First-principles data

Within rVV10, a two-dimensional structure of Hf3S5Se (Cm, No. 8) (1L) is found to have an electron affinity of 5.18 eV. Within SCAN, CHfNNb (R3m, No. 160) is found to have a density of states within about 0.4 eV of the Fermi level of 0.302 states/eV per atom. ordered Mg0.25Zn0.5Cd0.25O (Pm, No. 6) was studied in SevenNet-l3i5+D3(BJ) (machine-learned potential), where its transverse speed of sound in a polycrystal equals 2.466 km/s and its elastic Debye temperature equals 351.2 K. A thin film exposing the (001) face of Ge2Hf (~9 Å thick, outermost Hf replaced by Lu) was studied in DFT (LDA), where its work function equals 4.08 eV. The (010) surface of Cu2ClBr (Pmc21) (19.9 Å film) was studied in DFT (PBEsol), where its surface energy equals -0.09 J/m2. The (11-20) surface of MgGeN2 (R3m) (4.8 Å film) was studied in HSE06@PBE, where its ionization energy equals 6.01 eV. The (11-20) facet of ordered Cd0.5Hg0.5S (R3m, No. 160) (8.4 Å thick layer) was studied in hybrid DFT (HSE06), where its electron affinity equals 4.41 eV. ordered Mg0.25Zn0.75Se (P-43m, No. 215) was studied in PET-MAD-S 1.6 (machine-learned potential), where its bulk modulus equals 57 GPa. Cd substituting for Li in α-LiAlO2 (R-3m) (1 in 16) was studied in DFT (LDA), where its lattice constant a equals 2.802 Å, its lattice constant c equals 14.43 Å, its mean distance from the doped site to its 6 nearest neighbours equals 2.270 Å and its change in volume per atom equals 5.042 %. A Pb substitutional on In (PbIn) (next to 6 Te) in GaIn2SeTe2 (P3m1, No. 156) (dopant: Pb, 12.5%) was studied in optB86b-vdW, where its density of states within about 0.4 eV of the Fermi level equals 0.408 states/eV per atom. The (010) facet of CoFe3NiPd (Amm2, No. 38) (7.4 Å thick layer) was studied in DFT (PBEsol), where its work function equals 4.64 eV. NbMo2 (Fmmm) was studied in DFT (PBEsol), where its density of states within about 0.2 eV of the Fermi level equals 0.538 states/eV per atom and its mean Fermi velocity equals 7.961 10⁵ m/s. The (100) facet of HfO2 (Pca21, No. 29) (5.3 Å thick layer) was studied in HSE03, where its ionization energy equals 8.22 eV. Within DFT (PBEsol), La3Pt2 (R-3) is found to have a density of states within about 0.4 eV of the Fermi level of 0.949 states/eV per atom. Within PET-OMat-S (machine-learned potential), a neutral In-on-Ga antisite (site 2 of 3) in Cu4InGa3O8 (P2/m) (32-atom cell, from the pure elements) is found to have a formation energy of 1.17 eV. Within DFT (PBEsol), the (11-20) facet of BaGaPtZn (R3m, No. 160) (4.4 Å thick layer) is found to have a work function of 2.73 eV. The (010) facet of GeSi3TaW (Amm2, No. 38) (6.9 Å thick layer) was studied in DFT (PBEsol), where its density of states within about 0.2 eV of the Fermi level equals 0.681 states/eV per atom. Within hybrid DFT (HSE06), α-cristobalite SiO2 (P41212) is found to have a calculated band gap of 7.31 eV. In the lab, SiO2 (amorphous, fused silica) shows a band gap of 9.0 eV (298 K). Within DFT (LDA), a neutral F interstitial in Si2CGe (R3m) (28-atom cell) is found to have a density of states within about 0.4 eV of the Fermi level of 0.183 states/eV per atom. Within PBE+D3(BJ), the (110) facet of GeO4Zn2 (I-42d, No. 122) (12.6 Å thick layer) is found to have an electron affinity of 5.41 eV. Within PW91, the (001) facet of BrSW (F-43m, No. 216) (5.0 Å thick layer) is found to have an ionization energy of 4.47 eV. Within HSE06@PBE, the (010) facet of Be3SSe2TeZn (Cm, No. 8) (7.6 Å thick layer) is found to have a calculated band gap of 2.75 eV. Neutral interstitial Se (Se_i) in SeTeW (P-6m2, No. 187) (periodic cell with 24 atoms) was studied in rev-vdW-DF2, where its largest shift of a host atom equals 0.345 Å. A neutral Co-on-Ag antisite in CoAgAl2 (P4/mmm) (under -2.4% of biaxial strain in the (001) plane (on the ordered crystal's own axes), 32-atom cell) was studied in revPBE, where its density of states within about 0.4 eV of the Fermi level equals 0.451 states/eV per atom, its spin polarisation near the Fermi level equals 7.01 % and its largest spin moment on one atom equals 0.486 μB.